First-principles data

At the HSE06 on r2SCAN geometries level, a Ga atom (bonded to 4 O; 2.42 Å from the defect) at interstitial H (charge +1; as a hydroxyl; nearest metals Ga at 2.4 Å, Ga at 2.5 Å, Zn at 2.9 Å, Zn at 3.1 Å and Ga at 3.2 Å) in amorphous InGaZnO4 of low density (5.24 g/cm³) (remark: such values missed their lab check; a learned potential made the glass) shows a ⁷¹Ga quadrupolar coupling constant C_Q of 20.9 MHz.
According to LAK on r2SCAN geometries, a Ga atom (bonded to 4 O; to 5 O without the defect; 2.62 Å from the defect) at an O vacancy (charge 0; the missing O was bonded to 3 Ga; nearest metals Ga at 1.5 Å, Ga at 1.7 Å, Ga at 2.6 Å, Ga at 3.4 Å and Zn at 3.4 Å) in amorphous indium gallium zinc oxide with an atomic ratio of In:Ga:Zn = 1:2:1 (remark: such values missed their lab check; a learned potential made the glass) has a ⁷¹Ga quadrupolar coupling constant C_Q of -13.7 MHz.
At the LAK on r2SCAN geometries level, a Ga atom (bonded to 4 O; 3.50 Å from the defect) at an O vacancy holding one H (charge -1; as H on metal; the missing O was bonded to 2 In and 1 Ga; nearest metals In at 1.4 Å, In at 1.8 Å, Ga at 2.3 Å, Zn at 3.4 Å and Zn at 3.4 Å) in amorphous indium gallium zinc oxide with an atomic ratio of In:Ga:Zn = 1:3:2 (remark: such values missed their lab check; a learned potential made the glass; metals trap two of the electrons, and in HSE06 such forms are almost never as stable as charge +1) shows a ⁷¹Ga quadrupolar coupling constant C_Q of -14.9 MHz.
At the r2SCAN level, a Ga atom (neighbours O at 1.86, 1.93, 1.95, 1.96 and 2.00 Å; nearest metal Ga at 2.81 Å; 2.33 Å from the defect) at interstitial H (charge +1; as a hydroxyl; nearest metals Ga at 2.3 Å, Ga at 2.3 Å, Ga at 2.8 Å, Ga at 2.8 Å and Ga at 3.2 Å) in amorphous Ga2O3 (remark: such values missed their lab check; a learned potential made the glass) shows a ⁷¹Ga quadrupolar coupling constant C_Q of 9.4 MHz and an electric-field-gradient (EFG) asymmetry η of 0.53.
At the LAK on r2SCAN geometries level, a Ga atom (bonded to 4 O; 3.39 Å from the defect) at interstitial H (charge +1; as a hydroxyl; nearest metals Ga at 2.3 Å, Ga at 2.4 Å, Ga at 2.5 Å, Ga at 2.8 Å and Ga at 3.4 Å) in a-In-Ga-O (cation ratio In:Ga = 1:5) (remark: such values missed their lab check; a learned potential made the glass; includes a lasting rearrangement of the glass) shows a ⁷¹Ga quadrupolar coupling constant C_Q of 16.8 MHz.
At the LAK on r2SCAN geometries level, a Ga atom (bonded to 4 O; 3.77 Å from the defect) at an O vacancy (charge 0; the missing O was bonded to 1 Ga and 2 Zn; nearest metals Zn at 1.6 Å, Ga at 1.6 Å, Zn at 2.2 Å, Zn at 2.6 Å and Ga at 3.3 Å) in amorphous In-Ga-Zn oxide (In:Ga:Zn = 1:3:6) (remark: such values missed their lab check; a learned potential made the glass) shows a ⁷¹Ga quadrupolar coupling constant C_Q of -19.6 MHz.
According to HSE06 on r2SCAN geometries, a Ga atom (bonded to 4 O; 3.48 Å from the defect) at interstitial H (charge -1; as H on metal; nearest metals Ga at 1.6 Å, Ga at 2.4 Å, Ga at 2.9 Å, Ga at 3.0 Å and Zn at 3.1 Å) in a-Ga-Zn-O (cation ratio Ga:Zn = 5:1) (remark: such values missed their lab check; a learned potential made the glass; usually not the lowest form at this charge) has a ⁷¹Ga quadrupolar coupling constant C_Q of 14.8 MHz.
According to r2SCAN, a Ga atom (bonded to 4 O; 2.26 Å from the defect) at an O vacancy (charge 0; the missing O was bonded to 3 Ga; nearest metals Ga at 1.4 Å, Ga at 1.6 Å, Ga at 2.3 Å, Ga at 3.4 Å and Zn at 3.4 Å) in a-Ga-Zn-O (cation ratio Ga:Zn = 2:1) (remark: such values missed their lab check; a learned potential made the glass) has a ⁷¹Ga quadrupolar coupling constant C_Q of 30.1 MHz and an electric-field-gradient (EFG) asymmetry η of 0.72.
At the r2SCAN level, a Ga atom (bonded to 4 O; 3.23 Å from the defect) at interstitial H (charge -1; as a hydroxyl; nearest metals In at 2.4 Å, Zn at 2.6 Å, In at 2.8 Å, In at 2.8 Å and In at 3.1 Å) in amorphous indium gallium zinc oxide with an atomic ratio of In:Ga:Zn = 4:1:1 (remark: such values missed their lab check; a learned potential made the glass; metals trap two of the electrons, and in HSE06 such forms are almost never as stable as charge +1; includes a lasting rearrangement of the glass) shows a ⁷¹Ga quadrupolar coupling constant C_Q of 18.2 MHz and an electric-field-gradient (EFG) asymmetry η of 0.38.
At the LAK on r2SCAN geometries level, a Ga atom (neighbours O at 1.82, 1.84, 1.90 and 1.91 Å; nearest metal In at 3.17 Å; 2.36 Å from the defect) at interstitial H (charge +1; as a hydroxyl; nearest metals Ga at 2.4 Å, In at 2.7 Å, Ga at 3.0 Å, Ga at 3.0 Å and In at 3.1 Å) in a-In-Ga-O (cation ratio In:Ga = 1:1) (remark: such values missed their lab check; a learned potential made the glass) shows a ⁷¹Ga quadrupolar coupling constant C_Q of -24.0 MHz and an electric-field-gradient (EFG) asymmetry η of 0.20.
At the HSE06 on r2SCAN geometries level, a Ga atom (bonded to 4 O at 1.80 to 1.96 Å) in amorphous In-Ga-Zn oxide (In:Ga:Zn = 2:1:1) (defect-free, quenched sample 2) (remark: such values missed their lab check; a learned potential made the glass) shows a ⁷¹Ga quadrupolar coupling constant C_Q of 22.1 MHz.